Simulation summary

- Cd2SSe (R3m, no. 160): B3LYP calculated energy gap 1.92 eV
- rock-salt TaC (Fm-3m), (001) surface, 4.4 Å film: LDA calculated energy gap 0.00 eV
- TiAgAl2 (I-4m2, no. 119), (100) surface plane, t_film = 7.8 Å: HSE06 calculated energy gap 0.00 eV
- Ta2Mn3Si (P63/mmc): HSE06 calculated energy gap 0.00 eV